Calculated properties

Crystal	Symmetry	Case	Method	Remark	Result
Sc4AgCu2Zn	R-3m	Cd substituting for Cu, 1 in 8	BEEF-vdW	doubtful: it includes the strain energy of another functional's geometry	substitution energy E_sub 0.09 eV
MgIn₇	Fm3̄m, No. 225	neutral magnesium-on-indium antisite (Mg_{In}) (next to 12 In), 32-atom supercell	DFT (r2SCAN)	-	mean radial displacement of the defect's first coordination shell (positive outward) -0.039 Å; maximum host-atom displacement 0.039 Å
Au₄Al	I4/m, No. 87	neutral hydrogen interstitial (Hᵢ), in the gold-rich limit, using a cell of 25 atoms	WC	doubtful: it includes the strain energy of another functional's geometry	ΔEf 0.67 eV
RhSn₂(101) surface	I4/mcm, No. 140	film 8.5 angstroms in thickness	DFT-PBEsol	-	WF 4.46 eV
Ni₇Cu₂(101̄0) surface	P6̄2m, No. 189	film 5.9 angstroms in thickness	DFT (r2SCAN)	-	WF 4.90 eV
W4Ni9	R-3m	neutral W vacancy (16-fold site), 52-atom cell	hybrid DFT (HSE06)	-	N(E) within ~0.4 eV of EF 0.724 states/eV per atom
YMn3Al4O12	Im-3	Ge substituting for Mn, 1 in 6	DFT (r2SCAN)	not the ground state	total spin moment ms of the cell 21 μ_B; max. atomic spin moment ms 4.492 μ_B
HfZrSnS₆	-	two-dimensional structure	vdW-DF3-opt2	-	calculated maximum gap around the Fermi energy 0.744 eV; calculated energy gap between occupied and unoccupied states 0.744 eV
GdSn2	Cmcm	(010) surface, 8.1 Å film	PBEsol+U+SOC	doubtful: it includes the strain energy of another functional's geometry	γ_surf 1.06 J/m2
Ti₄TaN₄(100) surface	I4/m, No. 87	film 10.0 angstroms in thickness	GAM	-	N(E) within ~0.2 eV of EF 0.550 states/eV per atom
Cs₂SrPb₂Se₄	C2/m, No. 12	-	MACE-MPA-0 (machine-learned potential)	-	volume per atom 39.0 Å³/atom
ordered PbSe₀.₅Te₀.₅(100) surface	I4₁/amd, No. 141	film 9.4 angstroms in thickness	DFT (r2SCAN)	-	E_vac − E_CBM 3.68 eV